compound & system & theory & mean Bader charge of Be [e] & mean Bader charge of Zr [e] & mean Bader charge of O [e] \\
\hline
beryllium-doped ZrO$_2$, antipolar orthorhombic phase (Pbca), 3.12% of cation sites doped, 1.56% of oxygen sites vacant as compensation & coherent with the (001) plane of the polar phase at 0% biaxial strain, in its own most stable orientation, one SQS supercell (Zr$_{31}$BeO$_{63}$) & r²SCAN+rVV10 & 1.76 & 2.69 & -1.35 \\